Formula	Symmetry	Case	Theory	Remark	Result
Ga2Sc2AlN5	R3m	at 12 GPa	evGW0@r2SCAN	-	calculated VBM–CBM gap 1.89 eV
Ca2MgO3	Immm	-	GGA-PBEsol	doubtful: two programs disagree under PBEsol	static relative permittivity 43.6
CrRh	Pmma	-	WC	-	density of electronic states g(E) within roughly 0.2 eV on either side of the Fermi level 0.998 states/eV per atom; mean Fermi velocity ⟨v$_{F}$⟩ 3.523 10⁵ m/s
L10 NiFe	P4/mmm	+1.5% uniaxial strain along [100]	PBEsol+DMFT	-	largest long-lived d-shell local moment in the paramagnetic state 2.262 μ_B; largest instantaneous d-shell magnetic moment 2.598 μ_B
Bi2 Ca2 O7	P$\bar{1}$, no. 2	-	r²SCAN	-	static relative permittivity 13.0
Mo1 Nb1 Si4	C2/m, no. 12	under an applied pressure of 3 GPa	MS0	-	calculated VBM–CBM gap 0.00 eV
Cd1 I6 Rh1 Tl1	P312, no. 149	-	GGA-PBEsol	-	V/N 37.3 Å^3/atom
Mg5 S1 Se1 Te3	R3m, no. 160	-1.6% [0001] uniaxial strain	GGA-PBEsol	-	lowest zone-center optical phonon frequency (negative if imaginary) 25.53 cm-1; one-third of the trace of the high-frequency dielectric tensor 5.286; directionally averaged long-wavelength refractive index 2.299; refractive index difference n$_{e}$ − n$_{o}$ -0.010
Cs1 O2 Sc1	P6$_{3}$/mmc, no. 194	-	LDA	without LO-TO splitting	highest phonon wavenumber at q = 0 (without LO–TO splitting) 569 cm-1
Ag6 Ca3 Ga2 Sr1	R3m, no. 160	-	PET-OMat-S (machine-learned potential)	-	B$_{0}$ 49 GPa
Al2 Nb1 V1	I4/mmm, no. 139	-	r²SCAN	-	ρλ figure of merit for basal-plane transport 12.11 10⁻¹⁶ Ω m²; product of resistivity and electron mean free path along the c direction 7.785 10⁻¹⁶ Ω m²
Mo1 Ru2 Sc3	P4/mmm, no. 123	-	LDA	-	density of electronic states g(E) within roughly 0.2 eV on either side of the Fermi level 0.950 states/eV per atom